DFT results

compound; symmetry; system; theory; remark; result
Mn6Co5Ni; Immm, #71; (001) surface, 12.0 Å film; r²SCAN+rVV10; -; "density of states within about 0.2 eV of the Fermi energy 0.721 states/eV per atom; spin polarisation in the vicinity of the Fermi level 53.00 %; largest atomic spin magnetic moment 3.719 μ_B"
Co7Al; Fm-3m, #225; Ga_Co defect (next to 12 Co), 1 in 28; N12; doubtful; cell spin magnetic moment 35.94 μ_B
ScRuPtSn; I-4m2, #119; (100) surface, 4.3 Å film; optB88-vdW; -; density of states within about 0.2 eV of the Fermi energy 0.360 states/eV per atom
VHf4TaC6; P1; neutral Hf vacancy (site 2 of 4), 36-atom cell, from the pure elements; r2SCAN meta-GGA; -; formation energy E_f 7.35 eV
LaNiO6I; P312, #149; (11-20) surface, 10.4 Å film; r²SCAN+rVV10; -; largest atomic spin magnetic moment 0.908 μ_B
AuAg4Al; Cmmm; (010) surface, 18.8 Å film; r2SCAN meta-GGA; -; density of states within about 0.2 eV of the Fermi energy 0.305 states/eV per atom
Pb4SnS5; C2/m, #12; -; DFT (PBEsol); -; volume 25.3 Å^3/atom
Ni7Al3; C2/m; (010) surface, 5.4 Å film; WC; -; density of states within about 0.2 eV of the Fermi energy 0.941 states/eV per atom
Au3AgSn3; R-3, #148; -; DFT (PBEsol); -; "second-order elastic constant C33 103.4 GPa; second-order elastic constant C44 8.45 GPa; ν_VRH 0.424; isotropic aggregate VP 2.725 km/s; vt (polycrystal) 0.992 km/s; Debye temperature from elastic wave velocities 118.1 K"
Y2CF2; -; film with its surfaces parallel to the (11-20) planes, about 7 Å thick (on the ordered crystal's own axes), with Sc for the outermost Y; HSE06 hybrid DFT; -; E_vac − E_CBM 1.72 eV
Rb2K2RhO4; C2/m, #12; Pt_Rh defect, 1 in 4; DFT-LDA; doubtful; calculated widest gap in the density of states around EF 0.215 eV
Cu8As; I4/mmm, #139; -; MACE-MPA-0 (machine-learned potential); -; volume 12.5 Å^3/atom
211 MAX phase Ti2AlC; -; Sn_Al defect, 25% Sn; MS2; -; density of states within about 0.4 eV of the Fermi energy 0.385 states/eV per atom
RhCo4Ga5; P4/mmm, #123; neutral Vac_Co defect (next to 6 Co and 8 Ga), 40-atom cell; DFT (PBEsol); -; "density of states within about 0.4 eV of the Fermi energy 0.523 states/eV per atom; spin polarisation in the vicinity of the Fermi level 4.74 %; largest atomic spin magnetic moment 0.435 μ_B"
Y4CoAg; C2/c, #15; (110) surface, 13.5 Å film; r2SCAN meta-GGA; -; work function φ 3.14 eV
Ga3Al5N4P4; Pm; neutral N vacancy (next to 2 Al and 2 Ga), 32-atom cell, from the pure elements; r²SCAN+D3(BJ); doubtful: it includes the strain energy of another functional's geometry; formation energy E_f 3.32 eV
TiV3C2P2; P3m1; neutral N interstitial, 32-atom cell, from the pure elements; DFT-LDA; doubtful: it includes the strain energy of another functional's geometry; formation energy E_f 1.14 eV
BaCu2Se2; P-3m1, #164; (11-20) surface, 10.4 Å film; r²SCAN+D4; -; E_vac − E_CBM 2.29 eV
Fe2Pd5; C2/c, #15; -; DFT (PBEsol); -; smallest interatomic separation 2.603 Å
CaIr2SiGe; I4mm, #107; neutral Vac_Ca defect, 25-atom cell, from the pure elements; PET-OMat-S (machine-learned potential); -; formation energy E_f 3.02 eV
BaZn2; Imma, #74; (110) surface, 8.4 Å film; AM05; -; density of states within about 0.2 eV of the Fermi energy 0.689 states/eV per atom
scheelite-type BaWO4; I41/a; Cu substituting for W, 25% Cu; DFT (PBEsol); doubtful: the cells may be in different spin or electronic states, so their differences needn't come from the stated change; "cell spin magnetic moment 1 μ_B; largest atomic spin magnetic moment 0.277 μ_B"
MgCu5; F-43m, #216; neutral Vac_Cu defect (6-fold site), 48-atom cell, Cu-rich; r2SCAN meta-GGA; -; formation energy E_f 0.92 eV
Ag5In2Sn; Pmmm; Zn substituting for In, 12.5% Zn; r2SCAN meta-GGA; -; "lattice parameter a 4.148 Å; lattice constant b 4.250 Å; cell parameter along the c axis 8.797 Å; average of the 12 shortest interatomic distances from the doping site 2.955 Å; relative change in mean atomic volume -1.438 %"